First-principles data

1. Na$_2$CdPaSe$_4$ in P2/m: r2SCAN+rVV10 shifted to the HSE06 gap calculated onset energy in excess of the band gap E$_g$ 0.15 eV, direct absorption onset at α = 10 μm⁻¹ 4.21 eV, α$_{direct}$ at λ = 589 nm 0.017 per μm, ideal solar conversion efficiency of a 0.5 micron thick PV cell without phonon-assisted absorption 11.4 %
2. K$_8$Bi$_2$Te in Immm: r2SCAN+rVV10 shifted to the HSE06 gap calculated onset energy in excess of the band gap E$_g$ 0.22 eV, direct absorption onset at α = 10 μm⁻¹ 1.95 eV, α$_{direct}$ at λ = 589 nm 15 per μm, ideal solar conversion efficiency of a 0.5 micron thick PV cell without phonon-assisted absorption 22.1 %
3. K$_2$Li$_2$SnTe$_4$ in Fmm2: r2SCAN+rVV10 shifted to the HSE06 gap calculated onset energy in excess of the band gap E$_g$ 0.64 eV, direct absorption onset at α = 10 μm⁻¹ 2.64 eV, α$_{direct}$ at λ = 589 nm 0.21 per μm, ideal solar conversion efficiency of a 0.5 micron thick PV cell without phonon-assisted absorption 12.4 %
4. SrLaCuS$_3$ in Pnma: r2SCAN shifted to the HSE06 gap calculated onset energy in excess of the band gap E$_g$ 0.26 eV, direct absorption onset at α = 10 μm⁻¹ 3.30 eV, α$_{direct}$ at λ = 589 nm 0.14 per μm, ideal solar conversion efficiency of a 0.5 micron thick PV cell without phonon-assisted absorption 15.9 %
5. CrAsSe in Pca21: r2SCAN shifted to the HSE06 gap calculated onset energy in excess of the band gap E$_g$ 0.44 eV, direct absorption onset at α = 10 μm⁻¹ 2.17 eV, α$_{direct}$ at λ = 589 nm 8.4 per μm, ideal solar conversion efficiency of a 0.5 micron thick PV cell without phonon-assisted absorption 17.7 %
6. PrHo$_3$S$_6$ in P2$_1$/m: r2SCAN shifted to the HSE06 gap (remark: 4f levels left out) calculated onset energy in excess of the band gap E$_g$ 0.67 eV, direct absorption onset at α = 10 μm⁻¹ 3.83 eV, α$_{direct}$ at λ = 589 nm 0.050 per μm, ideal solar conversion efficiency of a 0.5 micron thick PV cell without phonon-assisted absorption 10.2 %
7. K$_3$Tl$_4$InBr$_8$ in R$\bar{3}$m: r2SCAN+rVV10 shifted to the HSE06 gap calculated onset energy in excess of the band gap E$_g$ 0.05 eV, direct absorption onset at α = 10 μm⁻¹ 3.62 eV, α$_{direct}$ at λ = 589 nm 0.00 per μm, ideal solar conversion efficiency of a 0.5 micron thick PV cell without phonon-assisted absorption 8.4 %
8. KGd$_2$AgS$_4$ in Cmcm: r2SCAN shifted to the HSE06 gap calculated onset energy in excess of the band gap E$_g$ 0.39 eV, direct absorption onset at α = 10 μm⁻¹ 3.39 eV, α$_{direct}$ at λ = 589 nm 0.00 per μm, ideal solar conversion efficiency of a 0.5 micron thick PV cell without phonon-assisted absorption 8.0 %
9. Pb$_5$S$_2$Br$_6$ in C2/m: r2SCAN+rVV10 shifted to the HSE06 gap calculated onset energy in excess of the band gap E$_g$ 0.40 eV, direct absorption onset at α = 10 μm⁻¹ 3.65 eV, α$_{direct}$ at λ = 589 nm 0.00 per μm, ideal solar conversion efficiency of a 0.5 micron thick PV cell without phonon-assisted absorption 6.4 %
10. La$_5$InTe$_8$ in I$\bar{4}$: r2SCAN+rVV10 shifted to the HSE06 gap calculated onset energy in excess of the band gap E$_g$ 0.60 eV, direct absorption onset at α = 10 μm⁻¹ 1.85 eV, α$_{direct}$ at λ = 589 nm 8.3 per μm, ideal solar conversion efficiency of a 0.5 micron thick PV cell without phonon-assisted absorption 17.7 %
11. Ru(TeO$_3$)$_2$ in P2$_1$/c: r2SCAN shifted to the HSE06 gap calculated onset energy in excess of the band gap E$_g$ 0.05 eV, direct absorption onset at α = 10 μm⁻¹ 3.07 eV, α$_{direct}$ at λ = 589 nm 0.24 per μm, ideal solar conversion efficiency of a 0.5 micron thick PV cell without phonon-assisted absorption 16.9 %
12. NdYCrN$_4$ in P2$_1$/m: r2SCAN shifted to the HSE06 gap (remark: 4f levels left out) calculated onset energy in excess of the band gap E$_g$ 0.45 eV, direct absorption onset at α = 10 μm⁻¹ 2.94 eV, α$_{direct}$ at λ = 589 nm 0.00 per μm, ideal solar conversion efficiency of a 0.5 micron thick PV cell without phonon-assisted absorption 8.4 %